Calculated properties

| crystal | space group | functional | worst-axis resistivity scaling figure of merit ρ_0 × λ [×10⁻¹⁶ Ω m²] |
|---|---|---|---|
| orthorhombic intermetallic Eu2In | #62 | r2SCAN | 52.2 |